Computed values

| formula | theory | remark | 0 K bond dissociation energy [eV] |
|---|---|---|---|
| gas-phase dissociation TiPh(OMe)3 → TiPh(OMe)2 + OCH3 | PBE0-D3(BJ)//ωB97X-D3(BJ) | not checked against measurements | 4.12 |
| gas-phase dissociation CoCl2(NHMe2) → CoCl(NHMe2) + Cl | CCSD(T)//ωB97X-D3(BJ) | not checked against measurements | 3.78 |
| gas-phase dissociation BMe3(SMe2) → BMe2(SMe2) + CH3 | B2GP-PLYP-D3(BJ)//ωB97X-D3(BJ) | not checked against measurements | 3.71 |
| gas-phase dissociation Mo(CO)(PMe3) → Mo(CO) + PMe3 | CCSD(T)//ωB97X-D3(BJ) | not checked against measurements; some of this molecule's thresholds have a large triples correction | 1.74 |